| Compound | Case | Functional | Remark | Result |
|---|---|---|---|---|
| short-circuited V/KNbO3/V heterostructure (tetragonal P4mm film, all layers (001)-oriented) | 16 cation planes thick, ending in NbO2 below and KO above, bcc V strained to fit the film, abrupt single-domain model, polarized away from the top interface, planes counted from the interface that the polarization points away from | r²SCAN+rVV10 | not checked against measurements; the electrode is strained by up to 5.8% | out-of-plane polar cation–anion displacement in cation layer 7 0.11 Å; out-of-plane polar cation–anion displacement in cation layer 8 0.17 Å; out-of-plane polar cation–anion displacement in cation layer 9 0.11 Å; out-of-plane polar cation–anion displacement in cation layer 10 0.16 Å; out-of-plane polar cation–anion displacement in cation layer 11 0.10 Å; out-of-plane polar cation–anion displacement in cation layer 12 0.15 Å |
| a shorted capacitor of tetragonal (P4mm) PbTiO3 (001) between Cr(001) electrodes | 16 cation planes thick, ending in TiO2 below and PbO above, bcc Cr strained to fit the film, abrupt single-domain model, polarized away from the top interface, planes counted from the interface that the polarization points away from | r²SCAN+rVV10 | not checked against measurements | out-of-plane polar cation–anion displacement in cation layer 7 0.46 Å; out-of-plane polar cation–anion displacement in cation layer 8 0.33 Å; out-of-plane polar cation–anion displacement in cation layer 9 0.45 Å; out-of-plane polar cation–anion displacement in cation layer 10 0.32 Å; out-of-plane polar cation–anion displacement in cation layer 11 0.43 Å; out-of-plane polar cation–anion displacement in cation layer 12 0.31 Å |
| short-circuited V/PbZr0.5Ti0.5O3/V heterostructure (tetragonal P4mm film, all layers (001)-oriented) | 16 cation planes thick, ending in (Zr,Ti)O2 below and PbO above, ordered alloy, bcc V strained to fit the film, single domain, polarized toward the top interface, planes counted from the interface that the polarization points away from | r²SCAN+rVV10 | not checked against measurements; the electrode is strained by up to 5.3% | out-of-plane polar cation–anion displacement in cation layer 7 0.38 Å; out-of-plane polar cation–anion displacement in cation layer 8 0.51 Å; out-of-plane polar cation–anion displacement in cation layer 9 0.38 Å; out-of-plane polar cation–anion displacement in cation layer 10 0.51 Å; out-of-plane polar cation–anion displacement in cation layer 11 0.38 Å; out-of-plane polar cation–anion displacement in cation layer 12 0.51 Å |
| short-circuited Au/PbTiO3/Au heterostructure (tetragonal P4mm film, all layers (001)-oriented) | 16 cation planes thick, ending in TiO2 below and PbO above, fcc Au strained to fit the film, abrupt single-domain model, polarized toward the top interface, reached by spontaneous reversal from the opposite polarity, planes counted from the interface that the polarization points away from | r²SCAN+rVV10 | not checked against measurements; the electrode is strained by up to 5.7% | out-of-plane polar cation–anion displacement in cation layer 7 0.28 Å; out-of-plane polar cation–anion displacement in cation layer 8 0.36 Å; out-of-plane polar cation–anion displacement in cation layer 9 0.28 Å; out-of-plane polar cation–anion displacement in cation layer 10 0.36 Å; out-of-plane polar cation–anion displacement in cation layer 11 0.28 Å; out-of-plane polar cation–anion displacement in cation layer 12 0.36 Å |
| a shorted capacitor of wurtzite Al0.86B0.14N (0001) between W-ended WN(0001) electrodes | 8 cation planes thick, ordered alloy with zigzag chains of the rarer cation, NiAs-type WN strained to fit the film, single domain, planes counted from the interface that the polarization points away from | r²SCAN+rVV10 | not checked against measurements; the electrode is strained by up to 5.5%; an interface reacted | out-of-plane polar cation–anion displacement in cation layer 7 0.57 Å; out-of-plane polar cation–anion displacement in cation layer 8 0.63 Å |
| Rh(111)/w-Al0.86B0.14N(0001)/Rh(111) capacitor in short circuit | 8 cation planes thick, ordered alloy with zigzag chains of the rarer cation, fcc Rh strained to fit the film, abrupt single-domain model, planes counted from the interface that the polarization points away from | r²SCAN+rVV10 | not checked against measurements | out-of-plane polar cation–anion displacement in cation layer 7 0.54 Å; out-of-plane polar cation–anion displacement in cation layer 8 0.58 Å |
| a shorted capacitor of wurtzite GaN (0001) between VO2-ended SrVO3(001) electrodes | 8 cation planes thick, cubic perovskite SrVO3 strained to fit the film, abrupt single-domain model, planes counted from the interface that the polarization points away from | r²SCAN+rVV10 | not checked against measurements; an electrode reconstructed | out-of-plane polar cation–anion displacement in cation layer 7 0.61 Å; out-of-plane polar cation–anion displacement in cation layer 8 0.61 Å |
| hexagonal wurtzite Al0.86Sc0.14N(0001) slab between the N-terminated (111) surfaces of two VN electrodes shorted together | 8 cation planes thick, ordered alloy with zigzag chains of the rarer cation, rock-salt VN strained to fit the film, abrupt single-domain model, planes counted from the interface that the polarization points away from | r²SCAN+rVV10 | not checked against measurements; an electrode reconstructed | out-of-plane polar cation–anion displacement in cation layer 7 0.56 Å; out-of-plane polar cation–anion displacement in cation layer 8 0.60 Å |